Relaxed structures from a DFT study of these cases:
- an O vacancy with added 2 F near the interface of monoclinic HfO2(001) on amorphous SiO2
- an O vacancy near the interface of monoclinic HfO2(001) on amorphous SiO2

They can include metastable forms and reference structures, such as a clean host or a free molecule. Learned potentials proposed many of the starting structures, and made any amorphous part.

A periodic cell (F2Hf50O177Si39, charge -2), relaxed in r2SCAN:
268
Lattice="11.4649 0 0 0.1224 11.5557 0 0 0 26.6217" pbc="T T T"
O 0.515 4.085 0.044
O 10.478 1.835 0.089
O 2.854 8.651 0.08
O 7.916 8.852 0.109
O 3.432 11.317 0.072
O 1.152 6.725 0.188
O 6.118 4.172 0.266
O 2.743 2.294 0.485
O 9.639 5.29 0.543
O 0.562 9.307 0.517
O 7.436 0.252 0.621
Hf 5.653 11.421 0.711
O 5.429 7.018 0.759
Hf 3.516 6.792 0.959
Hf 9.965 9.031 0.985
Hf 0.755 2.242 1.228
Hf 7.719 4.508 1.222
Hf 9.098 0.809 1.413
Hf 4.706 3.209 1.383
Hf 0.115 5.592 1.597
Hf 2.388 10.112 1.556
O 3.571 4.899 1.707
Hf 6.8 7.994 1.687
O 1.162 0.322 1.751
O 8.285 2.707 1.773
O 5.833 9.737 1.867
O 10.596 7.359 1.972
O 5.457 1.456 2.342
O 7.732 6.176 2.444
O 10.111 10.703 2.38
O 0.895 3.782 2.534
O 3.276 8.37 2.549
O 10.786 1.762 2.728
O 8.591 8.691 2.71
O 3.851 10.992 2.749
O 6.267 4.037 2.788
O 1.674 6.3 2.792
O 3.547 2.885 3.222
O 8.136 0.591 3.291
O 10.343 5.153 3.259
O 1.254 9.773 3.289
O 5.887 7.613 3.495
Hf 0.186 0.026 3.667
Hf 7.118 2.324 3.693
Hf 2.599 4.643 3.696
Hf 9.472 6.999 3.721
Hf 4.823 9.38 3.749
Hf 3.951 1.078 4.037
Hf 1.755 7.952 4.143
Hf 8.644 10.318 4.118
Hf 10.831 3.364 4.172
Hf 6.311 5.702 4.18
O 1.911 0.839 4.361
O 4.301 5.441 4.419
O 6.628 10.079 4.434
O 8.825 3.081 4.469
O 11.205 7.635 4.511
O 5.855 1.345 5.025
O 10.532 10.575 5.036
O 1.299 3.665 5.079
O 8.215 5.955 5.1
O 3.637 8.291 5.136
O 11.123 1.488 5.325
O 6.571 3.812 5.35
O 8.921 8.42 5.345
O 4.351 10.772 5.325
O 2.042 6.103 5.375
O 3.572 2.044 5.895
O 10.482 4.317 5.996
O 5.937 6.6 6.031
O 1.351 8.931 5.97
O 8.26 11.284 5.952
Hf 1.564 1.77 6.286
Hf 6.25 10.998 6.318
Hf 8.444 4.045 6.377
Hf 3.906 6.387 6.36
Hf 10.812 8.641 6.35
Hf 5.301 2.782 6.734
Hf 3.097 9.711 6.739
Hf 9.857 0.471 6.75
Hf 0.754 5.08 6.776
Hf 7.683 7.369 6.801
O 2.066 11.468 6.971
O 8.88 2.224 7.091
O 4.301 4.554 7.07
O 11.187 6.804 7.098
O 6.686 9.155 7.07
O 10.857 10.293 7.638
O 6.16 1.067 7.666
O 1.633 3.355 7.688
O 8.558 5.655 7.749
O 3.981 7.976 7.731
O 0.059 1.328 7.941
O 4.757 10.548 7.915
O 6.945 3.645 7.955
O 2.406 5.961 7.992
O 9.32 8.218 8
O 4.248 2.503 8.53
O 2.137 9.454 8.549
O 8.852 0.141 8.601
O 6.625 7.086 8.63
O 11.268 4.79 8.673
Hf 5.632 8.842 8.941
Hf 1.049 11.157 8.876
Hf 7.839 1.891 9.047
Hf 3.249 4.25 8.955
Hf 10.258 6.518 9.068
Hf 4.667 0.653 9.296
Hf 0.109 2.899 9.4
Hf 7.034 5.229 9.393
Hf 2.475 7.617 9.389
Hf 9.374 9.843 9.36
O 0.471 7.572 9.545
O 2.645 0.389 9.598
O 9.571 2.792 9.635
O 7.372 9.53 9.724
O 4.948 5.026 9.78
O 11.243 10.173 10.192
O 6.509 0.739 10.265
O 1.981 3.293 10.32
O 8.847 5.531 10.378
O 4.404 7.779 10.379
O 0.404 0.995 10.537
O 7.09 3.509 10.509
O 5.093 10.228 10.513
O 2.658 5.714 10.649
O 9.645 7.974 10.664
O 4.288 1.65 11.064
F 11.334 5.922 11.117
O 2.095 8.744 11.141
O 8.966 10.848 11.207
O 11.218 3.478 11.423
Hf 2.294 1.249 11.513
O 6.588 6.17 11.464
Hf 9.091 3.435 11.559
Hf 4.624 5.901 11.61
Hf 7.042 10.396 11.634
Hf 0.117 8.185 11.659
Hf 6.222 2.178 11.785
Hf 3.84 9.421 11.891
Hf 10.753 11.492 11.865
Hf 1.339 4.687 11.964
Hf 8.444 6.962 12.036
O 2.966 11.109 12.229
O 7.48 8.652 12.393
O 4.976 3.904 12.476
O 11.109 9.78 12.69
O 2.468 2.895 12.843
O 1.345 6.964 12.812
O 9.659 1.546 12.921
O 7.191 0.528 12.979
O 9.089 5.01 12.977
O 3.989 7.629 13.008
O 5.398 10.448 13.111
O 0.713 0.623 13.18
O 7.567 2.993 13.179
O 10.281 7.174 13.169
O 3.09 5.331 13.29
Si 3.954 3.102 13.475
O 4.78 1.598 13.568
F 0.055 4.926 13.623
Si 8.232 1.597 13.679
Si 2.691 6.863 13.663
Si 9.964 5.812 14.1
Si 5.026 0.067 14.204
O 1.643 9.788 14.327
Si 0.842 11.242 14.476
O 8.508 6.624 14.704
O 3.86 3.455 15.026
O 10.792 10.944 15.043
O 3.861 11.138 15.03
O 2.416 7.387 15.188
O 8.201 1.581 15.321
O 6.068 0.217 15.435
O 10.395 5.248 15.626
Si 1.69 8.777 15.604
O 9.025 9.05 15.724
O 1.458 0.369 15.786
Si 8.441 7.557 16.003
O 0.147 8.623 16.078
Si 10.428 9.753 16.072
Si 6.867 1.353 16.236
Si 2.909 11.145 16.307
O 5.993 2.724 16.434
Si 4.595 3.557 16.435
O 6.928 7.678 16.531
O 4.762 5.146 16.7
O 2.541 9.605 16.728
Si 10.4 5.734 17.167
O 9.28 6.903 17.252
O 3.547 2.993 17.534
O 0.394 6.337 17.532
O 10.341 10.401 17.54
O 3.448 0.343 17.569
O 7.185 0.779 17.724
O 4.678 7.67 17.688
Si 6.188 8.269 17.826
O 6.423 9.856 17.841
Si 4.333 6.096 17.932
O 2.799 5.938 18.346
Si 3.126 1.702 18.387
O 10.135 4.625 18.365
Si 7.072 11.062 18.708
O 1.556 1.718 18.759
Si 1.328 6.319 18.839
Si 10.12 10.627 19.104
O 5.241 5.562 19.161
O 6.737 7.724 19.269
O 8.517 10.71 19.379
O 10.781 0.414 19.535
O 1.348 7.748 19.575
O 4.043 1.717 19.706
Si 10.818 4.383 19.842
Si 0.464 1.471 19.932
O 0.743 5.218 19.873
O 5.974 11.317 19.87
O 10.792 9.417 19.952
Si 6.26 6.406 20.071
O 11.14 2.846 20.163
O 7.524 5.48 20.397
Si 0.777 8.927 20.491
O 1.884 10.125 20.466
Si 4.887 0.76 20.688
O 9.893 4.856 21.089
O 1.274 0.986 21.268
O 5.467 6.765 21.45
O 5.932 1.685 21.497
Si 2.276 11.212 21.621
O 3.88 11.525 21.581
Si 8.405 5.016 21.665
O 5.241 4.154 21.96
O 0.605 8.462 22.038
O 7.78 3.597 22.216
Si 6.277 2.979 22.384
Si 5.035 5.656 22.549
O 8.33 6.194 22.794
O 1.783 10.565 23.043
O 3.54 5.803 23.077
Si 0.765 9.316 23.406
O 5.997 5.79 23.842
O 6.036 2.458 23.903
O 10.788 9.832 23.897
Si 7.364 6.593 24.057
O 10.097 0.701 24.311
O 1.668 4.724 24.348
O 7.052 8.152 24.29
O 11.239 2.975 24.405
O 8.278 10.37 24.464
O 3.506 1.423 24.574
Si 3.191 5.189 24.553
O 1.308 8.379 24.597
O 10.648 5.475 24.756
Si 9.8 10.752 24.778
Si 4.776 2.428 24.899
O 4.101 3.885 24.897
Si 0.304 4.359 25.065
Si 11.075 1.598 25.195
Si 7.248 9.424 25.305
O 8.091 6.018 25.391
O 1.103 1.025 25.623
O 3.445 6.242 25.688
O 5.928 10.235 25.703
Si 9.661 6.211 25.803
Si 2.728 1.08 25.964
O 10.107 7.728 25.982
Si 1.354 8.215 26.202
O 5.188 1.838 26.365
O 9.967 10.752 26.388

A periodic cell (F2Hf50O177Si39, charge -1, net moment 1 μB), relaxed in r2SCAN:
268
Lattice="11.4649 0 0 0.1224 11.5557 0 0 0 26.6217" pbc="T T T"
O 0.516 4.083 0.04
O 10.472 1.841 0.088
O 2.856 8.648 0.074
O 7.916 8.85 0.109
O 3.426 11.316 0.073
O 1.157 6.723 0.19
O 6.113 4.167 0.278
O 2.745 2.292 0.49
O 9.633 5.287 0.544
O 0.562 9.303 0.511
O 7.43 0.256 0.612
O 5.44 7.013 0.743
Hf 5.652 11.415 0.695
Hf 3.527 6.787 0.935
Hf 9.966 9.024 0.976
Hf 0.753 2.238 1.219
Hf 7.718 4.502 1.226
Hf 9.096 0.801 1.401
Hf 4.698 3.201 1.378
Hf 2.385 10.105 1.547
Hf 0.113 5.587 1.587
O 3.573 4.903 1.715
Hf 6.801 7.99 1.68
O 1.158 0.315 1.752
O 8.282 2.701 1.78
O 5.832 9.731 1.868
O 10.598 7.355 1.979
O 5.449 1.452 2.344
O 10.107 10.696 2.383
O 0.89 3.777 2.531
O 7.73 6.169 2.455
O 3.271 8.361 2.543
O 10.783 1.756 2.726
O 8.591 8.681 2.709
O 6.267 4.031 2.802
O 1.66 6.291 2.8
O 3.843 10.983 2.751
O 3.535 2.877 3.219
O 8.124 0.577 3.277
O 10.331 5.141 3.254
O 1.249 9.762 3.287
O 5.875 7.597 3.489
Hf 0.188 0.018 3.655
Hf 7.116 2.311 3.686
Hf 2.594 4.637 3.687
Hf 9.471 6.989 3.714
Hf 4.817 9.366 3.738
Hf 3.949 1.071 4.023
Hf 1.751 7.942 4.131
Hf 8.646 10.31 4.099
Hf 10.822 3.357 4.158
Hf 6.303 5.697 4.178
O 1.91 0.831 4.364
O 4.299 5.418 4.437
O 6.629 10.054 4.437
O 8.819 3.066 4.482
O 11.202 7.617 4.521
O 5.845 1.338 5.022
O 10.528 10.564 5.034
O 1.288 3.654 5.08
O 8.213 5.939 5.115
O 3.629 8.277 5.13
O 11.119 1.477 5.322
O 4.354 10.759 5.323
O 6.57 3.805 5.375
O 2.036 6.085 5.377
O 8.918 8.404 5.351
O 3.568 2.05 5.894
O 8.257 11.303 5.921
O 10.474 4.314 5.988
O 5.935 6.597 6.04
O 1.349 8.921 5.97
Hf 1.56 1.768 6.277
Hf 10.815 8.613 6.349
Hf 6.257 10.978 6.297
Hf 8.445 4.069 6.366
Hf 3.9 6.372 6.357
Hf 9.874 0.433 6.715
Hf 5.28 2.779 6.723
Hf 3.092 9.704 6.723
Hf 0.758 5.054 6.771
Hf 7.684 7.354 6.805
O 2.07 11.472 6.97
O 8.899 2.23 7.107
O 4.312 4.548 7.103
O 11.183 6.773 7.111
O 6.693 9.142 7.082
O 10.859 10.287 7.625
O 6.172 1.065 7.653
O 1.633 3.343 7.699
O 3.982 7.971 7.723
O 8.55 5.651 7.78
O 0.047 1.317 7.944
O 4.764 10.553 7.914
O 6.963 3.638 7.993
O 2.397 5.942 7.984
O 9.321 8.208 8
O 8.792 0.096 8.528
O 4.259 2.476 8.546
O 2.142 9.469 8.532
O 11.191 4.719 8.668
O 6.632 7.056 8.664
Hf 7.843 1.888 8.907
Hf 5.627 8.832 8.942
Hf 1.064 11.153 8.865
Hf 3.253 4.24 8.984
Hf 10.273 6.504 9.071
Hf 4.67 0.627 9.294
Hf 9.361 9.835 9.334
Hf 0.107 2.872 9.413
Hf 2.478 7.619 9.368
Hf 7.022 5.227 9.462
O 0.452 7.611 9.507
O 2.667 0.382 9.611
O 7.366 9.521 9.737
O 9.561 2.504 9.824
O 4.99 4.952 9.806
O 11.217 10.184 10.168
O 6.566 0.845 10.269
O 1.958 3.263 10.315
O 8.898 5.406 10.417
O 4.408 7.817 10.369
O 0.436 0.981 10.541
O 5.116 10.272 10.511
O 7.263 3.301 10.551
O 2.609 5.831 10.581
O 9.602 7.936 10.659
O 4.282 1.662 11.079
F 11.36 5.949 11.085
O 2.088 8.78 11.114
O 8.946 10.895 11.176
O 11.216 3.53 11.434
Hf 2.272 1.24 11.54
O 6.64 6.079 11.459
Hf 9.194 3.601 11.622
Hf 4.541 5.849 11.629
Hf 0.122 8.183 11.633
Hf 7.037 10.403 11.62
Hf 6.089 2.2 11.823
Hf 10.756 11.48 11.832
Hf 3.836 9.411 11.874
Hf 1.445 4.728 11.958
Hf 8.422 6.988 12.089
O 2.987 11.116 12.255
O 7.478 8.671 12.411
O 4.998 3.841 12.61
O 11.092 9.78 12.665
O 9.609 1.563 12.813
O 1.368 7.001 12.793
O 7.146 0.622 12.897
O 2.451 2.886 12.862
O 9.181 5.033 13.033
O 3.979 7.67 13.03
O 7.621 3.019 13.068
O 10.319 7.214 13.147
O 5.416 10.449 13.099
O 0.694 0.635 13.157
O 3.093 5.37 13.328
O 4.709 1.55 13.614
Si 8.224 1.628 13.645
Si 3.905 3.065 13.554
F 0.111 4.994 13.645
Si 2.686 6.909 13.688
Si 10.069 5.883 14.123
Si 4.993 0.012 14.231
O 1.615 9.808 14.332
Si 0.841 11.272 14.47
O 8.556 6.685 14.67
O 10.785 10.995 15.03
O 3.769 3.416 15.094
O 3.888 11.009 15.085
O 2.377 7.418 15.208
O 8.18 1.613 15.275
O 6.095 0.201 15.397
Si 1.634 8.801 15.615
O 1.498 0.418 15.739
O 10.456 5.337 15.652
O 8.982 9.118 15.719
Si 8.434 7.605 15.985
O 11.544 8.639 16.037
Si 10.397 9.805 16.06
Si 6.857 1.347 16.219
Si 2.891 11.142 16.327
O 5.969 2.708 16.401
Si 4.575 3.553 16.467
O 6.913 7.687 16.492
O 4.763 5.145 16.684
O 2.437 9.634 16.77
Si 10.413 5.815 17.198
O 9.267 6.96 17.239
O 10.349 10.463 17.523
O 3.454 0.362 17.559
O 3.567 3.01 17.604
O 0.385 6.444 17.59
O 7.192 0.772 17.697
O 4.675 7.671 17.669
Si 6.187 8.267 17.806
O 6.428 9.854 17.828
Si 4.333 6.097 17.921
O 2.798 5.934 18.323
Si 3.126 1.699 18.416
O 10.148 4.682 18.369
Si 7.079 11.057 18.698
O 1.553 1.698 18.765
Si 1.353 6.347 18.869
O 5.245 5.558 19.143
Si 10.132 10.635 19.098
O 6.744 7.711 19.24
O 8.525 10.705 19.365
O 10.782 0.413 19.574
O 1.431 7.758 19.63
O 4.037 1.695 19.735
Si 10.83 4.406 19.844
O 0.759 5.232 19.881
O 10.821 9.399 19.896
O 5.982 11.317 19.859
Si 0.467 1.479 19.95
O 11.145 2.861 20.141
Si 6.268 6.398 20.055
O 7.531 5.474 20.387
Si 0.797 8.946 20.494
O 1.885 10.159 20.479
Si 4.9 0.745 20.705
O 9.903 4.865 21.092
O 1.288 1.015 21.289
O 5.472 6.757 21.432
O 5.954 1.672 21.5
Si 2.284 11.233 21.643
O 3.895 11.52 21.609
Si 8.41 5.016 21.66
O 5.25 4.145 21.95
O 0.588 8.494 22.039
O 7.789 3.597 22.215
Si 6.289 2.974 22.381
Si 5.039 5.648 22.532
O 8.331 6.195 22.789
O 3.543 5.79 23.06
O 1.781 10.583 23.061
Si 0.764 9.331 23.413
O 5.995 5.788 23.831
O 6.039 2.457 23.901
O 10.79 9.836 23.923
Si 7.362 6.589 24.048
O 10.088 0.706 24.316
O 1.669 4.726 24.342
O 7.053 8.148 24.287
O 11.239 2.977 24.399
Si 3.195 5.183 24.537
O 8.274 10.372 24.47
O 3.503 1.421 24.572
O 1.309 8.377 24.592
O 10.647 5.474 24.755
Si 9.794 10.758 24.786
Si 4.776 2.424 24.893
O 4.1 3.881 24.9
Si 0.305 4.36 25.057
Si 11.069 1.605 25.192
Si 7.246 9.417 25.301
O 8.087 6.013 25.386
O 1.098 1.036 25.636
O 3.448 6.239 25.673
O 5.924 10.223 25.703
Si 9.655 6.205 25.799
Si 2.727 1.081 25.962
O 10.106 7.719 25.988
Si 1.356 8.211 26.194
O 5.185 1.833 26.362
O 9.959 10.76 26.4

A periodic cell (F2Hf50O177Si39, charge +2), relaxed in r2SCAN:
268
Lattice="11.4649 0 0 0.1224 11.5557 0 0 0 26.6217" pbc="T T T"
O 0.535 4.081 0.037
O 10.487 1.834 0.082
O 2.87 8.644 0.09
O 7.929 8.838 0.115
O 3.449 11.312 0.079
O 1.174 6.73 0.188
O 6.111 4.137 0.255
O 2.768 2.275 0.506
O 0.567 9.303 0.488
O 7.431 0.266 0.616
O 9.648 5.267 0.557
Hf 5.638 11.396 0.696
O 5.423 6.957 0.788
Hf 3.495 6.776 0.985
Hf 9.977 9.002 0.972
Hf 0.767 2.228 1.204
Hf 7.727 4.493 1.205
Hf 9.133 0.783 1.389
Hf 4.684 3.18 1.38
Hf 2.39 10.099 1.546
Hf 0.119 5.57 1.579
O 3.569 4.875 1.726
Hf 6.811 7.969 1.667
O 1.165 0.302 1.758
O 8.273 2.681 1.754
O 5.838 9.707 1.865
O 10.624 7.348 1.99
O 5.457 1.434 2.347
O 7.743 6.149 2.449
O 10.12 10.679 2.391
O 0.899 3.764 2.533
O 3.279 8.351 2.558
O 10.785 1.743 2.716
O 8.595 8.662 2.709
O 3.857 10.967 2.75
O 6.275 4.02 2.786
O 1.687 6.283 2.792
O 3.548 2.857 3.234
O 8.137 0.563 3.272
O 10.348 5.129 3.255
O 1.255 9.743 3.292
O 5.893 7.583 3.491
Hf 0.193 0.001 3.649
Hf 7.119 2.29 3.668
Hf 2.602 4.616 3.687
Hf 9.482 6.972 3.707
Hf 4.829 9.346 3.733
Hf 3.956 1.046 4.023
Hf 10.835 3.341 4.144
Hf 1.758 7.926 4.134
Hf 8.655 10.297 4.088
Hf 6.313 5.678 4.162
O 1.917 0.809 4.374
O 4.307 5.411 4.439
O 6.638 10.042 4.439
O 8.826 3.057 4.466
O 11.213 7.595 4.537
O 5.853 1.319 5.024
O 10.536 10.542 5.043
O 1.293 3.632 5.086
O 8.218 5.922 5.113
O 3.639 8.258 5.143
O 11.122 1.46 5.318
O 4.358 10.736 5.327
O 6.573 3.786 5.364
O 2.042 6.066 5.389
O 8.925 8.385 5.356
O 3.574 2.026 5.907
O 8.265 11.286 5.926
O 10.482 4.308 5.986
O 5.946 6.581 6.043
O 1.359 8.906 5.989
Hf 1.565 1.748 6.267
Hf 8.455 4.054 6.34
Hf 3.916 6.362 6.347
Hf 10.82 8.606 6.343
Hf 6.268 10.966 6.286
Hf 9.882 0.42 6.703
Hf 5.293 2.76 6.703
Hf 3.108 9.687 6.721
Hf 0.76 5.041 6.761
Hf 7.694 7.339 6.788
O 2.071 11.443 6.981
O 8.902 2.216 7.102
O 4.317 4.533 7.106
O 11.2 6.77 7.135
O 6.7 9.124 7.09
O 10.866 10.275 7.641
O 6.18 1.054 7.653
O 1.639 3.338 7.702
O 3.991 7.954 7.745
O 8.559 5.636 7.78
O 0.054 1.309 7.939
O 4.772 10.536 7.916
O 6.969 3.632 7.981
O 2.408 5.934 8.012
O 9.33 8.192 8.014
O 8.806 0.09 8.54
O 4.274 2.463 8.548
O 2.154 9.435 8.567
O 11.19 4.711 8.678
O 6.638 7.035 8.675
Hf 7.849 1.874 8.893
Hf 5.653 8.816 8.929
Hf 1.061 11.139 8.859
Hf 3.263 4.217 8.952
Hf 10.264 6.491 9.065
Hf 4.671 0.61 9.275
Hf 9.372 9.827 9.331
Hf 0.103 2.858 9.391
Hf 7.041 5.199 9.419
Hf 2.498 7.59 9.364
O 0.487 7.56 9.545
O 2.659 0.387 9.594
O 7.379 9.52 9.74
O 9.561 2.508 9.823
O 5.006 4.923 9.846
O 11.236 10.153 10.192
O 6.558 0.834 10.27
O 1.956 3.264 10.315
O 8.871 5.417 10.425
O 4.417 7.761 10.4
O 0.426 0.979 10.528
O 7.264 3.299 10.541
O 5.116 10.234 10.502
O 2.707 5.681 10.642
O 9.624 7.932 10.681
O 4.267 1.636 11.068
F 11.344 5.927 11.106
O 2.106 8.764 11.149
O 8.957 10.893 11.179
O 11.211 3.517 11.44
Hf 2.264 1.262 11.516
O 6.63 6.134 11.501
Hf 9.175 3.595 11.621
Hf 4.634 5.903 11.631
Hf 0.122 8.205 11.626
Hf 7.041 10.425 11.613
Hf 6.079 2.197 11.808
Hf 10.749 11.518 11.835
Hf 3.881 9.408 11.898
Hf 1.373 4.707 11.966
Hf 8.434 7.011 12.119
O 2.977 11.096 12.195
O 7.483 8.691 12.415
O 4.936 3.875 12.502
O 1.399 6.976 12.723
O 11.058 9.793 12.674
O 9.595 1.591 12.8
O 2.431 2.918 12.837
O 7.146 0.641 12.881
O 9.203 5.048 13.028
O 4.012 7.63 13.02
O 0.718 0.62 13.13
O 7.6 3.038 13.055
O 5.395 10.497 13.077
O 10.376 7.214 13.17
O 3.103 5.343 13.288
Si 3.888 3.122 13.538
O 4.706 1.602 13.58
Si 8.211 1.649 13.653
F 0.139 4.988 13.653
Si 2.702 6.878 13.671
Si 4.987 0.065 14.229
Si 10.065 5.882 14.153
O 1.603 9.805 14.285
Si 0.842 11.277 14.474
O 8.57 6.747 14.615
O 10.779 11.013 14.999
O 3.861 11.062 15.04
O 3.797 3.472 15.071
O 2.351 7.407 15.158
O 8.179 1.631 15.27
O 6.093 0.233 15.377
Si 1.625 8.8 15.587
O 1.488 0.413 15.738
O 10.437 5.333 15.653
O 8.979 9.148 15.685
Si 8.424 7.646 15.974
O 11.536 8.657 16.001
Si 10.392 9.83 16.052
Si 6.858 1.366 16.231
Si 2.897 11.152 16.323
O 5.971 2.726 16.383
Si 4.58 3.572 16.473
O 6.903 7.711 16.46
O 4.778 5.156 16.699
O 2.459 9.626 16.714
Si 10.404 5.827 17.211
O 9.259 6.976 17.2
O 3.462 0.358 17.549
O 10.354 10.482 17.507
O 3.553 2.999 17.568
O 0.376 6.463 17.573
O 7.188 0.777 17.693
O 4.672 7.681 17.654
Si 6.181 8.279 17.796
O 6.424 9.866 17.808
Si 4.331 6.111 17.933
O 2.787 5.941 18.292
Si 3.127 1.699 18.413
O 10.13 4.703 18.372
Si 7.076 11.059 18.698
O 1.556 1.685 18.756
Si 1.351 6.357 18.857
Si 10.132 10.642 19.092
O 5.229 5.583 19.168
O 6.75 7.718 19.22
O 8.525 10.701 19.346
O 10.779 0.418 19.567
O 1.435 7.768 19.615
O 4.052 1.705 19.718
Si 10.83 4.413 19.843
Si 0.464 1.483 19.943
O 0.757 5.242 19.864
O 10.821 9.398 19.873
O 5.982 11.319 19.856
O 11.146 2.869 20.12
Si 6.276 6.419 20.061
O 7.542 5.499 20.393
Si 0.795 8.952 20.479
O 1.88 10.167 20.472
Si 4.899 0.75 20.699
O 9.913 4.87 21.098
O 1.281 1.024 21.286
O 5.946 1.673 21.509
O 5.498 6.777 21.452
Si 2.28 11.243 21.631
O 3.889 11.532 21.601
Si 8.42 5.016 21.656
O 5.25 4.155 21.953
O 0.579 8.502 22.028
O 7.793 3.597 22.201
Si 6.294 2.981 22.367
Si 5.052 5.659 22.531
O 8.343 6.172 22.818
O 3.559 5.809 23.079
O 1.78 10.593 23.057
Si 0.783 9.329 23.398
O 6.054 2.484 23.904
O 5.99 5.777 23.853
O 10.818 9.81 23.971
Si 7.364 6.562 24.058
O 10.109 0.693 24.318
O 1.671 4.753 24.344
O 7.063 8.125 24.305
O 11.268 2.967 24.392
Si 3.201 5.184 24.533
O 8.29 10.359 24.472
O 3.532 1.419 24.583
O 1.347 8.368 24.574
O 10.641 5.457 24.76
Si 9.809 10.75 24.782
Si 4.798 2.437 24.888
O 4.089 3.882 24.936
Si 0.313 4.355 25.048
Si 11.089 1.598 25.18
Si 7.269 9.398 25.293
O 8.075 5.994 25.423
O 1.116 1.039 25.656
O 3.429 6.227 25.709
O 5.956 10.22 25.718
Si 9.651 6.18 25.802
Si 2.745 1.075 25.96
O 10.109 7.693 26.005
Si 1.379 8.217 26.169
O 5.209 1.836 26.366
O 9.938 10.764 26.416
